DFT results

gas-phase dissociative electron attachment e⁻ + SnH3(iPr) → SnH2(iPr)⁻ + H
functional: r2SCAN-D4//ωB97X-D3(BJ)
remark: not checked against measurements
thermochemical threshold energy at 0 K: 1.33 eV

methylated a-SiO2 (SiOCH model) with 2.8 Si-CH3 and 1.4 OH per nm², reaction Ru(tmm)(CO)3 → Ru(tmm)(CO)2* + CO (Ru(tmm)(CO)3 = tricarbonyl(trimethylenemethane)ruthenium) at a full inhibitor layer of (dimethylamino)dimethyl(octyl)silane (bound by SiMe2(nOct)(NMe2) + H* → SiC10H23* + C2H7N; 0.7 per nm²), 1.45 nm² periodic slab, gas held at 10 Pa
functional: transition-state theory on optB88-vdW//r2SCAN+rVV10
remark: not checked against measurements; one patch of a glass that a learned potential made; the slab may have a lower form; with estimated vibrations
log10 of the net rate per site in s⁻¹, ignoring competing reactions (150 °C): -15.9
log10 of the net rate per site in s⁻¹, ignoring competing reactions (250 °C): -13.0
log10 of the net rate per site in s⁻¹, ignoring competing reactions (350 °C): -11.0

amorphous Al2O3 with 7.2 OH groups/nm², surface O atom (bonded to H and Al, and to Mg of the adsorbate; 0.2 Å below the adsorbate-free surface's top heavy atom) beside intact adsorbed MgCp2, adsorbed at an areal density of 0.90/nm²
functional: r2SCAN+rVV10
remark: one small patch, and a learned potential made the glass; the surface is metastable, as it has a lower form; partly dissociated, with a bond stretched by over 18%; a bond of the surface opens
bond length O-H: 0.96 Å
bond length O-Al: 1.74 Å
bond length O-Mg (to the adsorbate): 2.03 Å

Si2CN4 (space group #41), germanium-on-carbon substitution, Δμ_Ge = -0.37 eV, Δμ_C = 0 eV, relative to the elemental phases
functional: r2SCAN with HSE06 band edges
remark: the host itself is unstable; the chemical potentials are unsure; not converged with the cell's size; not checked against measurements
formation energy with Fermi level at valence band top (charge 0): 3.64 eV
formation energy with Fermi level at valence band top (charge -1): 6.43 eV
formation energy with Fermi level at valence band top (charge -2): 10.44 eV
formation energy with Fermi level in mid gap: 3.54 eV

silicon–lanthanum neutral-atom pair in isolation, lowest state found, referenced to the free atoms
functional: scalar-relativistic r2SCAN
remark: not checked against measurements
interaction energy (0.6 Å apart): 822.6 eV
interaction energy (0.7 Å apart): 493.7 eV
interaction energy (0.8 Å apart): 310.9 eV
interaction energy (0.9 Å apart): 208.2 eV

gaseous IrF2(OH), name: difluoro(hydroxo)iridium
functional: PBE0-D3(BJ)//ωB97X-D3(BJ)
remark: not checked against measurements
vertical ionization energy: 10.36 eV
adiabatic ionization energy: 9.76 eV
vertical electron affinity: 2.06 eV
adiabatic electron affinity: 2.44 eV
anion vertical detachment energy: 2.90 eV

Cu_Co defect 1.9 Å beneath the Co/Si-terminated (110) surface of CoSi2
functional: BEEF-vdW on rescaled rev-vdW-DF2 geometries
remark: the same calculation in rev-vdW-DF2 missed its lab check on pure metals
substitution energy (Cu taken from solid Cu, Co returned to ferromagnetic solid Co): 1.38 eV
segregation energy (from the like site 3.8 Å deep, negative if this site is favored): -0.08 eV

polar orthorhombic Hf0.25Zr0.75O2 (S.G. 29, Pca21), 3.12% O site vacancies, uncompensated, stress-free, single Zr24Hf8O62 special quasirandom structure, lowest-barrier path found without constraints for polarization reversal in 32 formula units
functional: HSE06 on r2SCAN+rVV10 geometries
remark: not checked against measurements; its saddle is one of uniform reversal; a path that begins at a vacancy wasn't tried
switching barrier: 48.4 meV per formula unit